{"compound": "InS", "system": "sheet, +0.8% in-plane uniaxial strain perpendicular to the shortest lattice vector", "method": "PBEsol", "mean distance to the closest neighbouring atom [Å]": 2.518, "separation of the outermost nuclei along the surface normal [Å]": 5.145, "min. S–1NN distance [Å]": 2.518, "longest S bond length in the first coordination shell [Å]": 2.523, "in-plane lateral strain [%]": -0.231}
{"compound": "cubic ordered Hf0.25Zr0.75C", "space_group": "Pm-3m", "system": "(110) plane strained biaxially by +2.4%", "method": "PBEsol", "density ρ [g cm⁻³]": 7.957, "mean distance to the closest neighbouring atom [Å]": 2.341, "min. C–1NN distance [Å]": 2.341, "longest C bond length in the first coordination shell [Å]": 2.383, "lattice strain Δd/d_0 of the (110) planes [%]": -1.218}
{"compound": "tetragonal TlCu2Se2", "space_group": "I4/mmm", "system": "uniaxially strained by -1.5% along [100]", "method": "PBEsol", "average DOS within approximately ±0.2 eV of the Fermi level [states/eV per atom]": 0.450, "elastic strain energy [meV/atom]": 0.807, "uniaxial stress σ (positive in tension) [GPa]": -0.836}
{"compound": "Sr2CaMn3O9", "space_group": "Fmm2", "method": "r2SCAN", "maximum local spin moment [μ_B]": 2.850}
{"compound": "monoclinic ordered Ge0.5Si2.5N4", "space_group": "Pm", "system": "(001) plane strained biaxially by +1%", "method": "r2SCAN", "a [Å]": 7.739, "b [Å]": 2.964, "cell parameter along the c axis [Å]": 7.662, "density ρ [g cm⁻³]": 3.556, "mean distance to the closest neighbouring atom [Å]": 1.741, "min. N–1NN distance [Å]": 1.713}
{"compound": "monoclinic TaInCl8", "space_group": "P2", "method": "PET-OMAD-S+D3(BJ) (machine-learned potential)", "V/N [Å3/atom]": 25.2}
{"compound": "KBiRu2O6", "space_group": "Imm2", "method": "vdW-DF-C09", "average DOS within approximately ±0.2 eV of the Fermi level [states/eV per atom]": 0.612, "spin polarization P close to the Fermi level [%]": -18.07, "maximum local spin moment [μ_B]": 1.013}
{"compound": "rhombohedral Au3AgO2", "space_group": "R-3m", "method": "PBEsol", "lowest ω_opt(Γ) (< 0 if imaginary) [cm⁻¹]": 60.40}
{"compound": "rhombohedral Fe3AsO7", "space_group": "R3m", "method": "CHGNet 0.3.0 (machine-learned potential)", "remark": "without LO-TO splitting", "highest-frequency Γ mode without LO–TO splitting [cm⁻¹]": 804}
{"compound": "orthorhombic ordered In0.5Ga0.5P", "space_group": "Pmn21", "system": "+4.5% [001]/[100] shear strain", "method": "GLLB-SC", "theoretical minimum vertical band gap [eV]": 1.753, "lab value": "unstrained In0.5Ga0.5P (alloy, F-43m): band gap = 1.9 eV (298 K, direct, random alloy (disordered Ga/In))"}
{"compound": "orthorhombic ordered GaAs0.25Sb0.75", "space_group": "Fmm2", "method": "r2SCAN", "E_f [eV per atom]": -0.27}
{"compound": "tetragonal Al8Mn4La", "space_group": "I4/mmm", "method": "LDA", "average DOS within approximately ±0.4 eV of the Fermi level [states/eV per atom]": 0.652, "spin polarization P close to the Fermi level [%]": -26.69, "maximum local spin moment [μ_B]": 2.461}